Computed values

formula, symmetry, method, remark, alloy formation enthalpy from the Cm parent compounds In6SbAs5 and Al6SbAs5 [meV atom⁻¹]
Al5InSbAs5, "Cm, no. 8", r2SCAN+SOC, doubtful: it includes the strain energy of another functional's geometry, 7.359